DFT results

According to harmonic transition-state theory on RPBE//rev-vdW-DF2, the surface reaction CH3CH2C(O)CHCHCHCH_ads → CH3CH2C(O)CHCHCHC_ads + H_ads on single-crystal Ru(0001) has a base-10 logarithm of the forward reaction rate constant in s⁻¹ at 200 °C of 9.3, a base-10 logarithm of the forward reaction rate constant in s⁻¹ at 300 °C of 10.0, a base-10 logarithm of the forward reaction rate constant in s⁻¹ at 400 °C of 10.4 and a log10 of the reverse rate constant in s⁻¹ at 300 °C, per site at unit coverages of 6.5.

At the harmonic transition-state theory on rev-vdW-DF2 level, the elementary step NH3* + I* → NH2* + HI* on Mo(321) (remark: this method missed its lab check on barriers) shows a log10(k_f/s⁻¹) at 200 °C, per site at unit coverages of -1.9, a log10(k_f/s⁻¹) at 300 °C, per site at unit coverages of 0.5, a log10(k_f/s⁻¹) at 400 °C, per site at unit coverages of 2.3 and a log10 of the reverse rate constant in s⁻¹ at 300 °C, per site at unit coverages of 10.2.